DFT results

| Formula | Symmetry | Method | Result |
|---|---|---|---|
| BiOI | R-3m | r2SCAN+rVV10 | magnetization M 0.00 μB per atom |
| WMoS4 | P-6m2 | HSE06+D3 | average volume per atom 18.2 Å³/atom |
| Y2O2(O2) | C2/m | HSE06, of the electrons alone, at long wavelengths | refractive index anisotropy (Δn) 0.116; RI 1.904 |
| As2SO6 | P2_12_12 | r2SCAN+D4 | min ω_opt(Γ) 47 cm-1; ω_max(Γ) with LO–TO splitting 1310 cm-1; smallest principal static dielectric constant 4.42 |
| PtHfO4 | Cmmm | r2SCAN meta-GGA | crystallographic density D_x 10.30 g/cm3; atomization energy per atom 6.06 eV/atom |
| Br2O | I41/amd | r2SCAN+rVV10 | ΔE_f 0.27 eV/atom |
| Li6AuZn | Fm-3m | PBEsol, quasi-harmonic to first order | direction-averaged linear CTE at 300 K from PBEsol 38.3 ppm/K; Grüneisen γ (PBEsol, 300 K) 1.37; PBEsol thermal pressure coefficient at 300 K 3.20 MPa/K |
| PbTa2Te4 | R-3m | r2SCAN+rVV10 | calculated bandgap 0.00 eV |
| Rb2HfF6 | P-3m1 | HSE06 hybrid DFT | calculated minimum direct band gap 9.54 eV |
| MgZr2ON2 | I4/mmm | DFT (PBE) | average volume per atom 11.6 Å³/atom |
| Li5Pd6P6 | Im-3m | a learned potential, quasi-harmonic to first order, on a structure that the potential relaxed and DFT didn't | α_c (300 K, MLIP) 15.9 ppm/K |
| MgPb2H | P4/nmm | r2SCAN meta-GGA | crystallographic density D_x 8.56 g/cm3; ΔE vs. competing phases 82 meV per atom; atomization energy per atom 2.47 eV/atom; N(E_F) 0.43 per eV per atom |
| NaCu3Sb5 | P6/mmm | r2SCAN meta-GGA | highest Γ-point phonon frequency without LO–TO splitting 183 cm-1; lowest optical phonon frequency -83 cm-1 |
| rock-salt LaO | - | PBEsol, Reuss's bound at 300 K | Reuss-averaged bulk modulus at 300 K (PBEsol) 133.7 GPa |
| Tl2GeF6 | R3 | r2SCAN meta-GGA | crystallographic density D_x 5.64 g/cm3; ΔE vs. competing phases 50 meV per atom; atomization energy per atom 3.89 eV/atom |
| KLi5Sn2 | R-3m | r2SCAN meta-GGA | minimum plasma energy over polarizations 3.07 eV; α_sol (flat surface) 50 %; plasmonic quality factor −ε_1/ε_2 at 633 nm 0.00; spectral reflectance at 633 nm 17 %; reflectance contrast between polarisations at 633 nm 10 points; second-largest principal plasma energy ħω_p as a fraction of the largest 1 |